Calculated properties

- TaSi (P63/mmc), at 3 GPa: MACE-MPA-0 (machine-learned potential) (remark: without LO-TO splitting) highest optical phonon frequency at Γ 451 cm^-1
- Sc2InAlO6 (No. 146), P = 4 GPa: r2SCAN (remark: without LO-TO splitting) highest optical phonon frequency at Γ 679 cm^-1
- Rb2CaH2Cl2 (No. 123), lattice fixed to that of K2CaH2Cl2: PBE+D3(BJ) (remark: without LO-TO splitting) highest optical phonon frequency at Γ 1200 cm^-1
- Al4SbAs3 (P-43m): PBE+D3 (remark: without LO-TO splitting) highest optical phonon frequency at Γ 386 cm^-1
- γ-TiAl: SCAN (remark: doubtful: differences from other cells or methods may come from unequal k-meshes, smearings or other settings; without LO-TO splitting) highest optical phonon frequency at Γ 355 cm^-1
- Al2PAs (P3m1): PBE (remark: without LO-TO splitting) highest optical phonon frequency at Γ 404 cm^-1
- VW4Ge3Si7 (No. 8): PET-OMat-S (machine-learned potential) (remark: without LO-TO splitting) highest optical phonon frequency at Γ 398 cm^-1
- Au2Pb (Fd-3m), +3.6% biaxial strain in the (110) plane, other dimensions held: LDA (remark: without LO-TO splitting) highest optical phonon frequency at Γ 180 cm^-1